First-principles data

| Formula | Space group | System | Method | Remark | Result |
|---|---|---|---|---|---|
| dissociation of adsorbed Co(CH2CHCH2)(CO)3 into adsorbed Co(CH2CHCH)(CO)3 and adsorbed H on the Si-terminated (111) surface of CoSi2 precovered with 8.1 H per nm² | - | surface cell area 1.49 nm² | rev-vdW-DF2 | this method missed its lab check on clean surfaces' barriers; the layer has a lower arrangement that the search missed; the barrier may be far too high, as the path may not begin at the reactant's lowest pose | Ea from the adsorbed reactant 0.96 eV |
| monoclinic ZrO2 | P21/c | Ir on Zr's site, net spin 0 μB at charge -1 and 1 μB at charge -2 | HSE06 hybrid DFT | a lower electronic state was found; one charge is never the lowest (negative U); such values missed their lab check | E_rel (q = -1, from the q = -2 geometry) 3.04 eV |
| reaction Ti(N(CH3)2)2Cl2(g) + 2 SiHCl3(g) + 2 H2(g) → TiSi2(s) + 2 CH3NCH2(g) + 8 HCl(g) | - | - | ωB97M(2) with measured sublimation enthalpies and rev-vdW-DF2's formation energy of the solid | the same calculation in ωB97M-V missed its lab check | reaction enthalpy at 298 K 8.20 eV |
| wurtzite GaN | P6_3mc | Cd dopant on a Ga site next to a Cd dopant on a Ga site (CdGa–CdGa), N↑ − N↓ equivalent to 1 μB at q = -1 and 0 μB at q = -2 | HISS | the pair isn't bound at some charges; such barriers missed their lab check, and real ones can be far lower | ΔEb for electron capture, q = -1 (classical, from potential energy curves along the configuration coordinate) 1.28 eV; electron capture barrier from Marcus theory (initial charge state -1) 1.72 eV; Marcus-theory energy barrier to hole capture, initial charge -2 0.60 eV |